compound; symmetry; functional; result
orthorhombic Cd2SeTe; Pmn21; PBEsol; average volume per atom 31 Å³/atom
orthorhombic Ti7TaSi8; Pmmm; PBEsol; "cell parameter a 3.577 Å; lattice parameter b 7.577 Å; unit-cell edge length c 8.441 Å"